Computed values

Crystal & Space group & Case & Functional & Remark & Substitutional energy [eV] \\
\hline
Ba2AuIn4Ge3 & C222 & Sb substituting for Ge (4-fold site), 1 in 9 & PBEsol & - & -0.04 \\
IrGe$_{4}$ & No. 152 & Ir-site Sn (SnIr), 1 out of 6 & SevenNet-0 (machine-learned potential) & - & 2.24 \\
Sc$_{2}$NiAl$_{8}$ & No. 123 & Sc-site Zr (ZrSc), 1 out of 8 & PET-OMat-S (machine-learned potential) & - & -0.13 \\
Ti$_{3}$Ir$_{2}$In$_{3}$ & No. 189 & Ti-site Nb (NbTi), 1 out of 9 & r²SCAN+SOC & doubtful: it includes the strain energy of another functional's geometry & 0.88 \\
Pd$_{7}$GaAs$_{2}$Te$_{2}$ & No. 139 & Te-site Se (SeTe), 1 out of 4 & r²SCAN-L & - & 0.18 \\
MnCoGa$_{2}$ & No. 123 & Co-site Ni (NiCo), 1 out of 8 & BEEF-vdW & doubtful: it includes the strain energy of another functional's geometry & -0.28 \\
rutile iridium oxide & - & Ir-site Re (ReIr), 1 out of 8 & WC & doubtful: it includes the strain energy of another functional's geometry & -1.85 \\
TcSrO$_{3}$ & C2/m & gallium atom occupying a technetium lattice site, 1 out of 6 & r²SCAN+D3(BJ) & - & 1.72 \\
Hf3Zr3NbN8 & R-3m & Pb substituting for Zr, 1 in 6 & rev-vdW-DF2 & doubtful: it includes the strain energy of another functional's geometry & 6.98 \\
manganese hexafluorotitanate & No. 225 & F-site Cl (ClF), 1 out of 24 & r2SCAN & - & 2.41 \\
magnesium selenate & No. 62 & Mg-site Au (AuMg), 1 out of 8 & OFR2 & doubtful: it includes the strain energy of another functional's geometry & 7.28 \\
AgCuPS$_{4}$ & No. 82 & P-site Ge (GeP), 1 out of 5 & HSE06 & doubtful: it includes the strain energy of another functional's geometry & 1.09 \\